| Compound | Space group | System | Functional | Remark | min. Fe-Fe distance at max. stress (neighbors defined at zero strain) [angstrom] | Length of the longest original Fe–Fe bond at the stress maximum [angstrom] | min. Al-Al distance at max. stress (neighbors defined at zero strain) [angstrom] | Length of the longest original Al–Al bond at the stress maximum [angstrom] | Minimum Fe–Al distance at maximum stress among atoms that are neighbors in the unstrained crystal [angstrom] | Maximum Fe–Al bond length at peak stress (bonds as defined in the unstrained crystal) [angstrom] |
|---|---|---|---|---|---|---|---|---|---|---|
| FeAl | Pm3̄m, cubic | under (112)[1̄1̄1] shear, all other stress components relaxed | r2SCAN meta-GGA | a lower, probably false magnetic state was set aside; run without spin, though a magnetic state lies lower at the highest stress; past the first instability in r2SCAN | 2.67 | 3.29 | 2.67 | 3.29 | 2.44 | 2.56 |